Computed values

Q: What does PBEsol give for YIn2Ga2N5 (Immm)?
A: The CBM effective mass is 0.11 m₀.

Task: estimate the r2SCAN result for CrFe3Te4 (P-43m, #215) (biaxially strained by -3% in the (001) plane, cell otherwise fixed).
Answer: DOS within ~0.2 eV of EF 0.777 states/eV per atom, degree of spin polarisation around EF 5.87 % and maximum spin magnetic moment on a single atom 2.649 μ_B

Task: estimate the LDA+U result for K5CoSeO2 (P4/mmm, #123).
Answer: volume 25 Å³/atom

Q: What does PBEsol+DMFT give for Sc4CoCu2Ga (R-3m) (-2.4% biaxial strain in the (10-10) plane)?
A: The maximum PM-phase persistent d-shell moment is 0.102 μ_B, the maximum short-time (τ = 0) d-shell moment is 1.419 μ_B and the mass enhancement m*/m is 1.043.

Task: estimate the HSE06 result for HgZn5Se4Te2 (P31m, #157).
Answer: calculated direct gap Eg,dir 1.465 eV

Q: What does PBEsol give for Sc3SbO3 (C2/m)?
A: The volume is 15 Å³/atom.

Task: estimate the SevenNet-0 (machine-learned potential) result for Zn2Mg3S4Se (R3m, #160).
Answer: G_VRH 23.43 GPa, Young's modulus E in the Hill approximation 61.75 GPa, elastic stiffness constant C11 93.54 GPa, elastic stiffness constant C12 40.25 GPa, elastic stiffness constant C13 34.49 GPa and elastic stiffness constant C33 102.7 GPa

Q: What does LDA give for AgAuCu4 (C2/m, #12) (-1.5% uniaxial deformation along [010])?
A: The DOS within ~0.4 eV of EF is 0.273 states/eV per atom.

Task: estimate the BLYP result for V8Ru3Pd (P4/mmm, #123).
Answer: net magnetization 0.0 μB/atom

Task: estimate the r²SCAN+D3(BJ) result for VTeS (P2/m, #10) (FM spin arrangement).
Answer: volume 21 Å³/atom

Task: estimate the PET-OMat-S (machine-learned potential) result for Gd2CoAl4Si2 (I4/mmm, #139) (+1.5% shear, axes [110] and [001]).
Answer: total energy per atom referenced to zero strain 0.664 meV per atom and shearing stress 0.775 GPa

Task: estimate the SevenNet-0 (machine-learned potential) result for Li2BeSiTe4 (Fmm2, #42).
Answer: volume 28 Å³/atom